r2SCAN predicts that Cr8N (P4_2/mnm, tetragonal) has a lowest zone-centre optic mode frequency (negative when imaginary) of 133.3 cm^-1.

PBEsol gives Zr3NbFe2 (P4/mmm, tetragonal) a lowest zone-centre optic mode frequency (negative when imaginary) of 72.97 cm^-1.

PBEsol predicts that Ni3Ag6In2 (C2/m) has a lowest zone-centre optic mode frequency (negative when imaginary) of 49.58 cm^-1.

PET-OMat-S (machine-learned potential) predicts that Cs2RbRhO6 (Fm-3m, cubic) has a lowest zone-centre optic mode frequency (negative when imaginary) of 50.35 cm^-1.

PBEsol gives powellite (CaMoO4) a lowest zone-centre optic mode frequency (negative when imaginary) of 103.0 cm^-1, an ε∞ (isotropic average) of 4.082, an isotropically averaged refractive index n(λ → ∞) of 2.020 and an extraordinary minus ordinary refractive index of 0.013. Experimentally, CaMoO4 (I41/a) has a refractive index of 1.97 (powellite, at 589 nm, anisotropic crystal) and a size of the birefringence of 0.011 (powellite, at 589 nm).

EAM (force field) gives Ta3W3Mo2 (Immm, orthorhombic) a lowest zone-centre optic mode frequency (negative when imaginary) of 76.04 cm^-1.

PBEsol predicts that Cu4S3Se (P-4m2, tetragonal) has a lowest zone-centre optic mode frequency (negative when imaginary) of 65.63 cm^-1.

PBEsol gives CsIO3 (R3m) (-0.8% biaxial strain in the (0001) plane) a lowest zone-centre optic mode frequency (negative when imaginary) of 82.23 cm^-1.

SevenNet-0 (machine-learned potential) gives Sc5Fe4Cu (P4/mmm) a lowest zone-centre optic mode frequency (negative when imaginary) of -32.48 cm^-1.

r2SCAN+D3(BJ) gives C8H10N2O3 (Cc) (at 8 GPa) a lowest zone-centre optic mode frequency (negative when imaginary) of 89.50 cm^-1.

SevenNet-l3i5 (machine-learned potential) predicts that NiAgB2F8 (P-3m1, trigonal) has a lowest zone-centre optic mode frequency (negative when imaginary) of -26.30 cm^-1.

PET-OMat-S (machine-learned potential) gives beta-USi2 (P6/mmm, hexagonal) (+3% biaxial (10-10) strain at constant perpendicular cell length) a lowest zone-centre optic mode frequency (negative when imaginary) of 136.0 cm^-1.

PBEsol gives Nb6Sn2As (P-62m, hexagonal) a lowest zone-centre optic mode frequency (negative when imaginary) of 71.87 cm^-1.

PET-OMat-S (machine-learned potential) gives Pd5Ag2S (I4mm, tetragonal) a lowest zone-centre optic mode frequency (negative when imaginary) of 53.64 cm^-1.

EAM (force field) gives Al4W5 (I4/mmm, tetragonal) (remark: doubtful: it relaxed to a cell whose proportions differ from the given one's by over 8%) a lowest zone-centre optic mode frequency (negative when imaginary) of 63.53 cm^-1.

PET-OMat-S (machine-learned potential) predicts that Al6BP7 (R3m, rhombohedral) has a lowest zone-centre optic mode frequency (negative when imaginary) of 57.13 cm^-1.

r2SCAN gives TiPt2Al (P4/mmm, tetragonal) ((001) in-plane biaxial strain of -3%) a lowest zone-centre optic mode frequency (negative when imaginary) of 78.83 cm^-1.

PET-MAD-S 1.6 (machine-learned potential) predicts that Ba2Au3Sn4As (P-4m2, tetragonal) has a lowest zone-centre optic mode frequency (negative when imaginary) of 37.97 cm^-1.

PET-MAD-S 1.6 (machine-learned potential) gives BaTeH6 (C2, monoclinic) a lowest zone-centre optic mode frequency (negative when imaginary) of 65.99 cm^-1.

PET-OMat-S (machine-learned potential) predicts that GeSi4C5 (Cm, monoclinic) has a lowest zone-centre optic mode frequency (negative when imaginary) of 205.1 cm^-1.

HSE06 gives Co2VSi2 (I4/mmm, tetragonal) a lowest zone-centre optic mode frequency (negative when imaginary) of 128.2 cm^-1.

EAM (force field) gives MoFe4Au (F-43m, cubic) a lowest zone-centre optic mode frequency (negative when imaginary) of 108.4 cm^-1.

HSE06 predicts that Co2Ni2GeSi (P4mm, tetragonal) (remark: doubtful) has a lowest zone-centre optic mode frequency (negative when imaginary) of -353.8 cm^-1.

MACE-MPA-0 (machine-learned potential) predicts that MgPd6Ga (P4/mmm, tetragonal) has a lowest zone-centre optic mode frequency (negative when imaginary) of 78.18 cm^-1.